Simulation summary

We ran hybrid DFT (HSE06) on Mg,O-codoped wurtzite GaN with 4.17% of the cation sites occupied by Mg and 4.17% of the anion sites by O (zero external stress, random alloy modelled by one Ga46Mg2N46O2 SQS) (remark: not checked against measurements) and found that its kt² is 1.8 %.

We ran DFT-PBEsol on wurtzite AlN with Y on 4.17% of the cation sites (stress-free, one quasi-random Al46Y2N48 cell) (remark: the same calculation in r2SCAN+rVV10 missed its lab check) and found that its kt² is 8.6 %.

When GaN (wurtzite), Nd content 25% of cation sites (zero external stress, random alloy modelled by one Ga36Nd12N48 SQS) is calculated with DFT (LDA) (remark: not checked against measurements), the kt² is 4.7 %.

We ran DFT-PBEsol on GaN (wurtzite), Mg content 6.25% and W content 2.08% of cation sites (zero external stress, random alloy modelled by one Ga44Mg3WN48 SQS) (remark: not checked against measurements) and found that its kt² is 1.8 %.

We ran DFT (LDA) on wurtzite AlN with In on 4.17% of the cation sites (stress-free, one quasi-random Al46In2N48 cell) (remark: the same calculation in r2SCAN+rVV10 missed its lab check) and found that its kt² is 7.4 %.

We ran hybrid DFT (HSE06) on AlN (wurtzite), Ca content 4.17% and Ge content 4.17% of cation sites (zero external stress, random alloy modelled by one Al44Ca2Ge2N48 SQS) (remark: the same calculation in r2SCAN+rVV10 missed its lab check) and found that its kt² is 7.0 %.

When Si,C-codoped wurtzite Al0.67Sc0.33N with 8.33% of the cation sites occupied by Si and 8.33% of the anion sites by C (zero external stress, random alloy modelled by one Al28Sc16Si4C4N44 SQS) is calculated with r²SCAN+rVV10 (remark: this method missed its lab check), the kt² is 22.0 %.

When AlN (wurtzite), Be content 12.5% and Ge content 12.5% of cation sites (zero external stress, random alloy modelled by one Al36Be6Ge6N48 SQS) is calculated with r²SCAN+rVV10 (remark: this method missed its lab check), the kt² is 4.6 %.

When wurtzite ZnO with Mg on 66.7% of the cation sites (stress-free, one quasi-random Mg32Zn16O48 cell) is calculated with DFT-PBEsol (remark: not checked against measurements), the kt² is 19.1 %.

We ran DFT (LDA) on wurtzite Al0.67Sc0.33N with B on 8.33% of the cation sites (stress-free, one quasi-random Al28Sc16B4N48 cell) (remark: the same calculation in r2SCAN+rVV10 missed its lab check) and found that its kt² is 18.6 %.

When wurtzite Ga0.75Sc0.25N with In on 4.17% of the cation sites (stress-free, one quasi-random Ga34Sc12In2N48 cell) is calculated with r²SCAN+rVV10 (remark: not checked against measurements), the kt² is 7.3 %.

We ran r²SCAN+rVV10 on wurtzite AlN with Be on 25% of the cation sites and Ge on 25% of the cation sites (stress-free, one quasi-random Al24Be12Ge12N48 cell) (remark: this method missed its lab check) and found that its kt² is 2.4 %.

We ran DFT (r2SCAN) on wurtzite Zn0.67Mg0.33O with Zr on 2.08% of the cation sites and compensating vacancies on 2.08% of the cation sites (stress-free, one quasi-random Zn30Mg16ZrO48 cell) (remark: not checked against measurements) and found that its kt² is 19.5 %.

When AlN (wurtzite), B content 4.17% of cation sites ((0001) epitaxial film, +3% biaxial strain, alloy modeled by one Al46B2N48 SQS) is calculated with DFT (LDA) (remark: the same calculation in r2SCAN+rVV10 missed its lab check), the kt² is 17.2 %.

When wurtzite AlN with Sc on 33.3% of the cation sites ((0001) film at +2% biaxial strain, one quasi-random Al32Sc16N48 cell) is calculated with r²SCAN+rVV10 (remark: this method missed its lab check), the kt² is 33.6 %.

We ran r²SCAN+rVV10 on wurtzite AlN with Y on 8.33% of the cation sites ((0001) film at +1% biaxial strain, one quasi-random Al44Y4N48 cell) (remark: this method missed its lab check) and found that its kt² is 11.3 %.

When wurtzite Al0.75Sc0.25N with Zn on 4.17% of the cation sites and O on 4.17% of the anion sites (stress-free, one quasi-random Al34Sc12Zn2N46O2 cell) is calculated with DFT (r2SCAN) (remark: the same calculation in r2SCAN+rVV10 missed its lab check), the kt² is 15.0 %.

We ran DFT-PBEsol on AlN (wurtzite), Mg content 25% and Sn content 25% of cation sites (zero external stress, random alloy modelled by one Al24Mg12Sn12N48 SQS) (remark: the same calculation in r2SCAN+rVV10 missed its lab check) and found that its kt² is 8.7 %.

When GaN (wurtzite), Ca content 8.33% and Zr content 8.33% of cation sites ((0001) epitaxial film, +2% biaxial strain, alloy modeled by one Ga40Ca4Zr4N48 SQS) is calculated with DFT-PBEsol (remark: not checked against measurements), the kt² is 6.9 %.

We ran hybrid DFT (HSE06) on GaN (wurtzite), In content 25% of cation sites (zero external stress, random alloy modelled by one Ga36In12N48 SQS) (remark: not checked against measurements) and found that its kt² is 2.3 %.

We ran hybrid DFT (HSE06) on Al0.67Sc0.33N (wurtzite), La content 8.33% of cation sites (zero external stress, random alloy modelled by one Al28Sc16La4N48 SQS) (remark: the same calculation in r2SCAN+rVV10 missed its lab check) and found that its kt² is 17.1 %.

When wurtzite ZnO with Ca on 8.33% of the cation sites ((0001) film at -1% biaxial strain, one quasi-random Zn44Ca4O48 cell) is calculated with DFT (LDA) (remark: not checked against measurements), the kt² is 8.1 %.

When AlN (wurtzite), Sc content 8.33% of cation sites ((0001) epitaxial film, -1% biaxial strain, alloy modeled by one Al44Sc4N48 SQS) is calculated with DFT (r2SCAN) (remark: the same calculation in r2SCAN+rVV10 missed its lab check), the kt² is 6.6 %.

When GaN (wurtzite), B content 8.33% of cation sites ((0001) epitaxial film, 0% biaxial strain, alloy modeled by one Ga44B4N48 SQS) is calculated with DFT (LDA) (remark: not checked against measurements), the kt² is 1.1 %.

We ran DFT (LDA) on GaN (wurtzite), Er content 4.17% of cation sites (zero external stress, random alloy modelled by one Ga46Er2N48 SQS) (remark: not checked against measurements) and found that its kt² is 2.2 %.

We ran DFT-PBEsol on wurtzite Al0.67Sc0.33N with Zn on 6.25% of the cation sites and compensating vacancies on 2.08% of the N sites (stress-free, one quasi-random Al29Sc16Zn3N47 cell) (remark: the same calculation in r2SCAN+rVV10 missed its lab check) and found that its kt² is 24.2 %.

We ran DFT (LDA) on wurtzite AlN with Sc on 27.1% of the cation sites (stress-free, one quasi-random Al35Sc13N48 cell) (remark: the same calculation in r2SCAN+rVV10 missed its lab check) and found that its kt² is 19.9 %.

We ran DFT (r2SCAN) on wurtzite GaN with In on 16.7% of the cation sites ((0001) film at -1% biaxial strain, one quasi-random Ga40In8N48 cell) (remark: not checked against measurements) and found that its kt² is 1.3 %.

We ran r²SCAN+rVV10 on Mg,O-codoped wurtzite AlN with 8.33% of the cation sites occupied by Mg and 8.33% of the anion sites by O (zero external stress, random alloy modelled by one Al44Mg4N44O4 SQS) (remark: this method missed its lab check) and found that its kt² is 8.2 %.

When Ga0.75Sc0.25N (wurtzite), Lu content 2.08% of cation sites (zero external stress, random alloy modelled by one Ga35Sc12LuN48 SQS) is calculated with DFT (r2SCAN) (remark: not checked against measurements), the kt² is 7.0 %.

We ran hybrid DFT (HSE06) on wurtzite ZnO with Sr on 25% of the cation sites (stress-free, one quasi-random Zn36Sr12O48 cell) (remark: not checked against measurements) and found that its kt² is 11.1 %.

When Al0.67Sc0.33N (wurtzite), Ga content 16.7% of cation sites ((0001) epitaxial film, -2% biaxial strain, alloy modeled by one Al24Sc16Ga8N48 SQS) is calculated with DFT (r2SCAN) (remark: the same calculation in r2SCAN+rVV10 missed its lab check), the kt² is 7.7 %.